Calculated properties

When LaV2GeSi (space group Imma, #74) is calculated with DFT-PBE, the lattice parameter a is 4.239 Å, the lattice parameter b is 4.347 Å and the c is 20.85 Å.